Calculated properties

Within DFT (r2SCAN), an O atom (bonded to 2 In, 1 Ga and 1 Zn; 2.88 Å from the defect) at an O vacancy holding one H (charge -1; as H on metal; the missing O was bonded to 1 In and 2 Ga; nearest metals In at 1.8 Å, Ga at 1.8 Å, Ga at 2.4 Å, Zn at 2.8 Å and In at 2.9 Å) in amorphous oxide with a metal composition of In:Ga:Zn = 2:3:1 (remark: not checked against measurements; a learned potential made the glass; metals trap two of the electrons, and in HSE06 such forms are almost never as stable as charge +1; without the cell's charged background, about 0.2 eV higher per unit of positive charge; with the core hole its sign may differ) is found to have an O 1s BE shift (initial state only) vs. mean O BE of the defect-free film of 0.50 eV and an initial-state chemical shift of the O 1s XPS binding energy from the same atom's defect-free value of -0.06 eV.